With HSE06, we obtain for the C-Mg pair (C_O–Mg_Hf) in ordered Hf0.5Zr0.5O2 (Pc, no. 7) (polar orthorhombic phase, Hf and Zr in alternate (001) planes, charge -1, spin 1/2, on the O site with 2 Hf and 1 Zr at a mean 2.11 Å, about C1 symmetry, nucleus: O with 2 Hf at 2.06 to 2.38 Å and 2 Zr at 2.14 to 2.18 Å, 2.51 Å from the atom with the most spin) an atomic p spin population ρ_p (PAW sphere) of 0.025 electrons. With HSE06, we obtain for the Fe-H pair (Fe_Ga–H_i) in β-gallia (C2/m, no. 12) (charge 0, spin 2, on the Ga site with 6 O at a mean 2.00 Å, about C1 symmetry, nucleus: O with 3 Ga at 1.85 to 2.08 Å and 1 Fe at 2.07 Å, 2.07 Å from the atom with the most spin) an atomic p spin population ρ_p (PAW sphere) of 0.029 electrons. Calculations on the F-Sc pair (F_O–Sc_Zr) in monoclinic zirconium oxide (charge +1, spin 1/2, on the O site with 3 Zr at a mean 2.09 Å, about C1 symmetry, nucleus: O with 3 Zr at 2.06 to 2.15 Å, 2.72 Å from the atom with the most spin) with HSE06 yield an atomic p spin population ρ_p (PAW sphere) of 0.034 electrons. With HSE06, we obtain for the Ga-Ge pair (Ga_Si–Ge_Si) in low quartz (silicon dioxide) (charge +1, spin 1, about C1 symmetry, nucleus: O with 2 Si at 1.59 to 1.64 Å, 4.88 Å from the atom with the most spin) an atomic p spin population ρ_p (PAW sphere) of 0.064 electrons. Calculations on Ir on Al's site in α-Al2O3 (R-3c) (charge -1, spin 1/2, about C1 symmetry, nucleus: O with 3 Al at 1.77 to 1.89 Å and 1 Ir at 2.20 Å, 2.2 Å from the atom with the most spin) with HSE06 yield an atomic p spin population ρ_p (PAW sphere) of 0.075 electrons. With HSE06, we obtain for the Mg-Si pair (Mg_B–Si_B) in hexagonal boron nitride (at the measured lattice, charge +1, spin 1/2, about C1 symmetry, nucleus: N with 3 B at 1.44 to 1.45 Å, 2.39 Å from the atom with the most spin) an atomic p spin population ρ_p (PAW sphere) of 0.032 electrons. Calculations on Rh on Ti's site in tetragonal SrTiO3 (I4/mcm) (charge +1, spin 1, about C1 symmetry, nucleus: O with 1 Rh at 1.86 Å, 1 Ti at 2.16 Å and 2 Sr at 2.69 Å, 1.86 Å from the atom with the most spin) with HSE06 (remark: some of the distortion may be the host's own) yield an atomic p spin population ρ_p (PAW sphere) of 0.270 electrons. Calculations on the Y-vacancy pair (Y_Al–V_N) in aluminium nitride (charge -2, spin 1/2, about Cs symmetry, nucleus: N with 4 Al at 1.84 to 1.97 Å, 3.73 Å from the atom with the most spin, mean of 2 alike) with HSE06 yield an atomic p spin population ρ_p (PAW sphere) of 0.004 electrons. Calculations on a Ge-on-La substitution in hexagonal lanthanum(III) oxide (P-3m1, no. 164) (charge -2, spin 1/2, about C1 symmetry, nucleus: O with 5 La at 2.39 to 2.81 Å, 3.43 Å from the atom with the most spin) with HSE06 (remark: this charge is never the stable one) yield an atomic p spin population ρ_p (PAW sphere) of 0.012 electrons. With HSE06, we obtain for an Ir-on-In substitution in bixbyite indium sesquioxide (charge +2, spin 1, on the In site with 6 O at a mean 2.18 Å, about Ci symmetry, nucleus: O with 4 In at 2.10 to 2.28 Å, 4.01 Å from the atom with the most spin, mean of 2 alike) an atomic p spin population ρ_p (PAW sphere) of 0.023 electrons. With HSE06, we obtain for the Si-Si pair (Si_Hf–Si_Hf) in orthorhombic hafnium dioxide (Pca2_1, no. 29) (charge +1, spin 1/2, about C1 symmetry, nucleus: O with 1 Si at 1.76 Å and 2 Hf at 2.17 to 2.29 Å, 2.23 Å from the atom with the most spin) (remark: a lower, rearranged state exists; the electron may be partly the host's own) an atomic p spin population ρ_p (PAW sphere) of 0.191 electrons. Calculations on a Zn-on-Y substitution in cubic yttrium(III) oxide (charge -2, spin 1/2, on the Y site with 6 O at a mean 2.28 Å, about C1 symmetry, nucleus: O with 1 Zn at 2.00 Å and 3 Y at 2.24 to 2.29 Å, 2.0 Å from the atom with the most spin) with HSE06 (remark: this charge is never the stable one) yield an atomic p spin population ρ_p (PAW sphere) of 0.032 electrons. Calculations on a Be-vacancy complex (Be_C–V_C) in cubic diamond (carbon) (charge -1, spin 1/2, about Cs symmetry, nucleus: Be with 3 C at 1.74 to 1.81 Å, part of the defect, 2.31 Å from the atom with the most spin) with HSE06 yield an atomic p spin population ρ_p (PAW sphere) of -0.027 electrons. With HSE06, we obtain for the Si-vacancy pair (Si_Hf–V_O) in tetragonal hafnium orthosilicate (I4_1/amd, no. 141) (charge -1, spin 1/2, about C1 symmetry, nucleus: O with 2 Si at 1.65 to 1.75 Å and 1 Hf at 2.35 Å, 1.75 Å from the atom with the most spin) an atomic p spin population ρ_p (PAW sphere) of 0.035 electrons. Calculations on the Li-S pair (Li_Zn–S_O) in zinc(II) oxide (charge 0, spin 1/2, about Cs symmetry, nucleus: O with 1 Li at 1.88 Å and 3 Zn at 1.94 to 1.95 Å, 3.17 Å from the atom with the most spin) with HSE06 (remark: this charge is never the stable one) yield an atomic p spin population ρ_p (PAW sphere) of 0.056 electrons. Calculations on Li on Ga's site next to P on N's site in wurtzite GaN (P63mc) (charge +1, spin 1/2, about C1 symmetry, nucleus: N with 1 Li at 1.88 Å and 3 Ga at 1.89 to 1.91 Å, 2.94 Å from the atom with the most spin, mean of 2 alike) with HSE06 (remark: this charge is never the stable one) yield an atomic p spin population ρ_p (PAW sphere) of 0.057 electrons.